Computed values

compound & symmetry & theory & N(E) within ~0.2 eV of EF [states/eV per atom] & spin polarisation of the electronic states near the Fermi level [%] & maximum spin magnetic moment on a single atom [μ_B] & measured \\
\hline
MnGaGe & I4/mmm & r2SCAN meta-GGA & 0.522 & -20.49 & 3.272 & MnGaGe (Cu2Sb type, P4/nmm): ordered moment = 1.66 μB (for Mn, M(I) site) \\